DFT results

Calculations on a (001)-oriented surface of monoclinic manganese metagermanate (5.2-Å-thick slab) with LDA (remark: not the ground state) yield a largest spin moment on one atom of 4.598 μB.